First-principles data

H on O's site in a stack of orthorhombic Hf0.5Zr0.5O2 between TiN(111) electrodes (0.9 Å from the electrode's outer plane at interface 1, at a site bonded to 3 Ti + 1 Zr, 6.3×10¹³ per cm²) was studied in LAK (remark: one site in one model), where its number of Bader electrons that the electrode gains from the defect equals 0.35 and its Bader charge of the H atom equals -0.82 e.